Computed values

Compound & Space group & Functional & B$_{0}$ [GPa] \\
\hline
W$_{22}$N$_{23}$ & No. 65 & r2SCAN & 360 \\